DFT (r2SCAN) predicts that orthorhombic barium disilicide (remark: doubtful) has a direction-averaged optical dielectric constant of 10.29 and a directionally averaged long-wavelength refractive index of 3.209.